DFT results

| compound | space group | system | theory | remark | magnetic moment per atom [μ_B/atom] |
|---|---|---|---|---|---|
| Zr3Sc5Fe2Co6 | C2 | - | r2SCAN meta-GGA | - | 0.2 |
| NbMoCo5Pt | P1 | - | r2SCAN meta-GGA | - | 0.5 |
| tetragonal Co3Zn | P4/mmm | - | HSE06 hybrid DFT | doubtful: the cells may be in different spin or electronic states, so their differences needn't come from the stated change | 1.3 |
| Fe8Al3 | R-3m | (10-11) surface, 10.3 Å film | DFT (PBEsol) | - | 1.6 |
| tetragonal GdNi4As2 | P42/mnm | (100) face, 7.2 Å film | PBEsol+SOC | - | 1.1 |
| Fe3Si | P63/mmc | (0001) surface, 6.1 Å film | rVV10 | - | 1.5 |
| Ti2Co3Al | Cmmm | (100) surface, 8.2 Å film | r2SCAN+rVV10 | doubtful | 0.2 |
| triclinic Fe2Pd2Ni3Pt3 | P1 | - | r2SCAN meta-GGA | - | 1.1 |
| hexagonal Mn3Sn | P63/mmc | (0001) face, 8.5 Å film | DFT-LDA | - | 1.4 |
| MnCuGa | - | (11-20) film, about 8 Å thick, with Ag for the outermost Cu | HISS | - | 1.4 |
| orthorhombic Hf2ZrCrN4 | Pmmm | - | r2SCAN+SOC | - | 0.4 |
| Rb2MnCu2Te4 | C2/m | (110) surface, 7.6 Å film | r2SCAN meta-GGA | - | 0.3 |